RPBE//rev-vdW-DF2 run on HCN on tetragonal WSi2(112) with Si termination (remark: the same calculation in rev-vdW-DF2 missed its lab check on binding energies; the surface itself rearranges) finished: adsorption Gibbs free energy ΔG_ads(T, p) at T = 200 °C and p = 10 Pa, harmonic approximation = 0.48 eV, adsorption Gibbs free energy ΔG_ads(T, p) at T = 300 °C and p = 10 Pa, harmonic approximation = 0.75 eV, adsorption Gibbs free energy ΔG_ads(T, p) at T = 400 °C and p = 10 Pa, harmonic approximation = 1.02 eV
optB88-vdW//rev-vdW-DF2 run on SiI2 adsorbed on Si-terminated ZrSi2(021) (axes c < a < b) (remark: the same calculation in rev-vdW-DF2 missed its lab check on binding energies) finished: adsorption Gibbs free energy ΔG_ads(T, p) at T = 200 °C and p = 10 Pa, harmonic approximation = -1.09 eV, adsorption Gibbs free energy ΔG_ads(T, p) at T = 300 °C and p = 10 Pa, harmonic approximation = -0.82 eV, adsorption Gibbs free energy ΔG_ads(T, p) at T = 400 °C and p = 10 Pa, harmonic approximation = -0.56 eV
optB88-vdW//rev-vdW-DF2 run on Al(N(CH3)2)2(acac) adsorbed on Al-terminated θ-CuAl2(001), acac: acetylacetonate (remark: the same calculation in rev-vdW-DF2 missed its lab check on binding energies) finished: adsorption Gibbs free energy ΔG_ads(T, p) at T = 200 °C and p = 10 Pa, harmonic approximation = -1.24 eV, adsorption Gibbs free energy ΔG_ads(T, p) at T = 300 °C and p = 10 Pa, harmonic approximation = -0.89 eV, adsorption Gibbs free energy ΔG_ads(T, p) at T = 400 °C and p = 10 Pa, harmonic approximation = -0.55 eV
rev-vdW-DF2 run on Ni/Si-terminated NiSi(111) with adsorbed SiF2I2 (remark: this method missed its lab check on binding energies) finished: adsorption Gibbs free energy ΔG_ads(T, p) at T = 200 °C and p = 10 Pa, harmonic approximation = 0.75 eV, adsorption Gibbs free energy ΔG_ads(T, p) at T = 300 °C and p = 10 Pa, harmonic approximation = 1.00 eV, adsorption Gibbs free energy ΔG_ads(T, p) at T = 400 °C and p = 10 Pa, harmonic approximation = 1.26 eV
r²SCAN+rVV10//rev-vdW-DF2 run on MoOCl adsorbed on the Mo/N-terminated (001) surface of β-Mo2N (remark: the same calculation in rev-vdW-DF2 missed its lab check on binding energies) finished: adsorption Gibbs free energy ΔG_ads(T, p) at T = 200 °C and p = 10 Pa, harmonic approximation = -4.43 eV, adsorption Gibbs free energy ΔG_ads(T, p) at T = 300 °C and p = 10 Pa, harmonic approximation = -4.12 eV, adsorption Gibbs free energy ΔG_ads(T, p) at T = 400 °C and p = 10 Pa, harmonic approximation = -3.82 eV
rev-vdW-DF2 run on SiHI3 on tetragonal MoSi2(112) with Si termination (remark: this method missed its lab check on binding energies; a pose with a barely broken bond is lower; some starts fell apart, so it may be short-lived) finished: adsorption Gibbs free energy ΔG_ads(T, p) at T = 200 °C and p = 10 Pa, harmonic approximation = 0.58 eV, adsorption Gibbs free energy ΔG_ads(T, p) at T = 300 °C and p = 10 Pa, harmonic approximation = 0.84 eV, adsorption Gibbs free energy ΔG_ads(T, p) at T = 400 °C and p = 10 Pa, harmonic approximation = 1.11 eV
rev-vdW-DF2 run on Al/Co-terminated CoAl(110) with adsorbed HCl (remark: this method missed its lab check on binding energies) finished: adsorption Gibbs free energy ΔG_ads(T, p) at T = 200 °C and p = 10 Pa, harmonic approximation = 0.69 eV, adsorption Gibbs free energy ΔG_ads(T, p) at T = 300 °C and p = 10 Pa, harmonic approximation = 0.88 eV, adsorption Gibbs free energy ΔG_ads(T, p) at T = 400 °C and p = 10 Pa, harmonic approximation = 1.07 eV
RPBE//rev-vdW-DF2 run on adsorbed CH3CCH on ε-TaN(10-11) (N termination) (remark: the same calculation in rev-vdW-DF2 missed its lab check on binding energies) finished: adsorption Gibbs free energy ΔG_ads(T, p) at T = 200 °C and p = 10 Pa, harmonic approximation = -1.12 eV, adsorption Gibbs free energy ΔG_ads(T, p) at T = 300 °C and p = 10 Pa, harmonic approximation = -0.85 eV, adsorption Gibbs free energy ΔG_ads(T, p) at T = 400 °C and p = 10 Pa, harmonic approximation = -0.57 eV
rev-vdW-DF2 run on Mo(111) with adsorbed CO2 (remark: this method missed its lab check on binding energies) finished: adsorption Gibbs free energy ΔG_ads(T, p) at T = 200 °C and p = 10 Pa, harmonic approximation = -0.85 eV, adsorption Gibbs free energy ΔG_ads(T, p) at T = 300 °C and p = 10 Pa, harmonic approximation = -0.60 eV, adsorption Gibbs free energy ΔG_ads(T, p) at T = 400 °C and p = 10 Pa, harmonic approximation = -0.36 eV
rev-vdW-DF2 run on CpH adsorbed on W(110) (remark: this method missed its lab check on binding energies) finished: adsorption Gibbs free energy ΔG_ads(T, p) at T = 200 °C and p = 10 Pa, harmonic approximation = -1.27 eV, adsorption Gibbs free energy ΔG_ads(T, p) at T = 300 °C and p = 10 Pa, harmonic approximation = -0.99 eV, adsorption Gibbs free energy ΔG_ads(T, p) at T = 400 °C and p = 10 Pa, harmonic approximation = -0.71 eV
r²SCAN+rVV10//rev-vdW-DF2 run on CH3OH adsorbed on the (110) facet of Al3Ta with Al as the terminating layer (remark: the same calculation in rev-vdW-DF2 missed its lab check on binding energies) finished: adsorption Gibbs free energy ΔG_ads(T, p) at T = 200 °C and p = 10 Pa, harmonic approximation = 0.36 eV, adsorption Gibbs free energy ΔG_ads(T, p) at T = 300 °C and p = 10 Pa, harmonic approximation = 0.59 eV, adsorption Gibbs free energy ΔG_ads(T, p) at T = 400 °C and p = 10 Pa, harmonic approximation = 0.82 eV
optB88-vdW//rev-vdW-DF2 run on SiCl3N(CH3)2 adsorbed on Si-terminated Mo3Si(110) (remark: the same calculation in rev-vdW-DF2 missed its lab check on binding energies; an adsorbed state has a lower form, perhaps behind a barrier) finished: adsorption Gibbs free energy ΔG_ads(T, p) at T = 200 °C and p = 10 Pa, harmonic approximation = 0.46 eV, adsorption Gibbs free energy ΔG_ads(T, p) at T = 300 °C and p = 10 Pa, harmonic approximation = 0.73 eV, adsorption Gibbs free energy ΔG_ads(T, p) at T = 400 °C and p = 10 Pa, harmonic approximation = 1.00 eV
optB88-vdW//rev-vdW-DF2 run on SiHF3 on the Si/Ti-terminated C54 TiSi2(131) surface (a < b < c setting) (remark: the same calculation in rev-vdW-DF2 missed its lab check on binding energies; some starts fell apart, so it may be short-lived) finished: adsorption Gibbs free energy ΔG_ads(T, p) at T = 200 °C and p = 10 Pa, harmonic approximation = -0.10 eV, adsorption Gibbs free energy ΔG_ads(T, p) at T = 300 °C and p = 10 Pa, harmonic approximation = 0.15 eV, adsorption Gibbs free energy ΔG_ads(T, p) at T = 400 °C and p = 10 Pa, harmonic approximation = 0.40 eV
rev-vdW-DF2 run on Co/Si-terminated CoSi(100) with adsorbed SiI3CH2CHCH2 (remark: this method missed its lab check on binding energies) finished: adsorption Gibbs free energy ΔG_ads(T, p) at T = 200 °C and p = 10 Pa, harmonic approximation = -0.82 eV, adsorption Gibbs free energy ΔG_ads(T, p) at T = 300 °C and p = 10 Pa, harmonic approximation = -0.49 eV, adsorption Gibbs free energy ΔG_ads(T, p) at T = 400 °C and p = 10 Pa, harmonic approximation = -0.17 eV
optB88-vdW//rev-vdW-DF2 run on H2O adsorbed on the (111) facet of NiSi2 with Si as the terminating layer (remark: the same calculation in rev-vdW-DF2 missed its lab check on binding energies) finished: adsorption Gibbs free energy ΔG_ads(T, p) at T = 200 °C and p = 10 Pa, harmonic approximation = 0.81 eV, adsorption Gibbs free energy ΔG_ads(T, p) at T = 300 °C and p = 10 Pa, harmonic approximation = 1.01 eV, adsorption Gibbs free energy ΔG_ads(T, p) at T = 400 °C and p = 10 Pa, harmonic approximation = 1.22 eV
r²SCAN+rVV10//rev-vdW-DF2 run on SiCl3F adsorbed on Si-terminated MnP-type RhSi(011) (axes b < a < c) (remark: the same calculation in rev-vdW-DF2 missed its lab check on binding energies) finished: adsorption Gibbs free energy ΔG_ads(T, p) at T = 200 °C and p = 10 Pa, harmonic approximation = 0.72 eV, adsorption Gibbs free energy ΔG_ads(T, p) at T = 300 °C and p = 10 Pa, harmonic approximation = 0.96 eV, adsorption Gibbs free energy ΔG_ads(T, p) at T = 400 °C and p = 10 Pa, harmonic approximation = 1.19 eV